Calculated properties

[DFT (r2SCAN)] ordered Hg0.5Zn0.5S0.5Se0.5 [#25] (remark: without LO-TO splitting): ω_max(Γ) = 265 1/cm
[PBE+D3(BJ)] ordered GaSb0.5As0.25P0.25 [#111] (remark: doubtful: it includes the strain energy of another functional's geometry): formation energy from the elements = -0.2 eV/atom
[rigid-ion Morse (force field)] ordered Sn0.5Ge0.5O2 [#65], +2.4% uniaxial deformation along [010]: lowest zone-centre optic mode frequency (negative when imaginary) = 153.0 1/cm
[DFT (PBEsol)] CrFe2Co [#139] (remark: doubtful): V/N = 10 Å³ per atom
[DFT (r2SCAN)] rhodplumsite (Rh3Pb2S2): V/N = 19 Å³ per atom
[DFT (PBE)] ordered Ga0.25Al0.75N [#8]: hole effective mass (harmonic mean over directions) = 0.664 m0
[DFT (PBEsol)] rock-salt PbSe [#225] (remark: without LO-TO splitting): ω_max(Γ) = 58 1/cm; vs measured: zone-centre TO phonon = 5.4 meV (far-infrared reflection)
[DFT (PBE)] Cu [#225]: second-order elastic constant C44 = 79.20 GPa, polycrystalline Poisson's ratio ν (Hill average) = 0.338, longitudinal wave velocity of the polycrystalline aggregate = 4.871 km s⁻¹, speed of sound (shear waves, polycrystal) = 2.410 km s⁻¹, ΘD (elastic) = 352.2 K; vs measured: C44 = 75 GPa (from elastic measurements), Poisson's ratio = 0.33 (fcc, polycrystal), longitudinal speed of sound = 4700 m/s (typical value), transverse speed of sound = 2325 m/s, or 2.325 km/s (298 K, annealed), Debye temperature = 342 K (from elastic constants)
[DFT (PBE)] IrCo [#166], -2.25% (0001) biaxial strain (remark: not the ground state): net magnetization = 0.8 μ_B/atom
[PBE+D3(BJ)] LiHgB2C2 [P-3m1]: V/N = 10 Å³ per atom
[DFT (PBEsol)] alpha-NaAlO2 [R-3m], +0.5% uniaxial strain along [1-100]: ΔE vs. the undeformed cell = 0.225 meV/atom, applied uniaxial stress (σ > 0 for tension) = 1.484 GPa
[DFT (PBE)] W2SiN [#123], fixed Nb2SiN cell: N(E) within ~0.2 eV of EF = 0.907 states/eV per atom, average Fermi velocity = 3.773 10⁵ m/s
[DFT (PBEsol)] zinc-blende CdS, -1% (110) biaxial strain (remark: doubtful): average ε∞ = 6.431, n_avg (long-wavelength limit, mean over directions) = 2.536; vs measured: unstrained CdS (hawleyite, F-43m): refractive index = 2.5 (at 589 nm); unstrained CdS (zincblende, F-43m): electronic permittivity = 5.27
[SevenNet-0 (machine-learned potential)] Pt2GeSi [P21/m], +3% biaxial strain in the (010) plane: ΔE vs. the undeformed cell = 6.134 meV/atom, mean in-plane normal stress in the tension-positive convention = 2.175 GPa
[DFT (PBEsol)] VNbO4 [#109], spins antiparallel between neighbouring (001) planes: V/N = 11 Å³ per atom
[optB88-vdW] Ga3Al3P5Sb [P3m1]: V/N = 22 Å³ per atom
[DFT (PBE)] RhCu [#51]: formation energy from the elements = 0.1 eV/atom
[r2SCAN+rVV10] ordered Sn0.5Ge0.5S0.25Se0.75 [#6]: V/N = 25 Å³ per atom
[DFT (r2SCAN)] Sr2TiN2Br2 [#139], at 10 gigapascals: calculated Eg^dir = 0.711 eV
[rSCAN] TaPdGe [#129] (remark: doubtful: it includes the strain energy of another functional's geometry): formation energy from the elements = -0.2 eV/atom
[DFT (PBEsol)] TiGaSb [#43], +1.6% (010) biaxial strain: lattice parameter a = 5.340 Å, b = 9.140 Å, unit-cell edge length c = 9.043 Å, theoretical density = 7.204 g cm⁻³, mean nearest-neighbor separation = 2.727 Å, d_min(Ti–first shell) = 2.714 Å
[DFT (r2SCAN)] Zn4BiVO8 [#12]: net magnetization = 0.0 μ_B/atom
[DFT (PBE)] InAlO3 [#160]: calculated Eg^dir = 2.498 eV
[PET-OMat-S (machine-learned potential)] ordered Sc0.8Al0.2N [#12], -1% (010) biaxial strain: ΔE vs. the undeformed cell = 3.195 meV/atom, mean in-plane normal stress in the tension-positive convention = -4.719 GPa